{"compound": "cadmium thioaluminate (CdAl2S4)", "space_group": "Pc, #7", "method": "r²SCAN", "magnetic moment [μB per atom]": 0.0}
{"compound": "Zr3GeO8", "space_group": "I-42m, #121", "method": "a calculation of effective masses (r2SCAN on HSE06's structure, without spin-orbit coupling)", "distance from the electrons' edge to the other spin's [eV]": 0.00, "electrons' distance to the next band at their edge [eV]": 0.16, "holes' least distance to the next band, among the states near their edge [eV]": 0.00, "hole mass in the lightest direction [mₑ]": 2.30, "hole mass in the heaviest direction [mₑ]": 2.83, "distance from the holes' edge to the other spin's [eV]": 0.00}
{"compound": "ZrMn2Fe3", "space_group": "R3m, #160", "method": "r²SCAN", "shear modulus [GPa]": 80, "Young's modulus [GPa]": 197}
{"compound": "SnWO4", "space_group": "I41/a", "method": "r²SCAN", "density [g/cm³]": 7.05, "energy above competing phases [meV/atom]": 79, "cohesive energy [eV/atom]": 5.71}
{"compound": "Na9Cr5O10", "space_group": "P-3m1, #164", "method": "r²SCAN", "calculated band gap [eV]": 0.0}
{"compound": "Cd5P2I4", "space_group": "C222, #21", "method": "r²SCAN", "electronic permittivity by r2SCAN": 5.76}
{"compound": "Zr3NiRuRhIn3", "space_group": "P-6, #174", "method": "r²SCAN", "density [g/cm³]": 8.77, "cohesive energy [eV/atom]": 5.06, "states at Fermi level [per eV per atom]": 0.758}
{"compound": "(211)-oriented La4Bi2Sb surface", "space_group": "I-42d, #122", "method": "GGA-PBEsol", "surface energy [J/m²]": 0.9}